| Compound | Functional | Minimum W-W distance [Å] |
|---|---|---|
| Σ5 (210)[001] symmetric tilt grain boundary in bcc W | r²SCAN | 2.52 |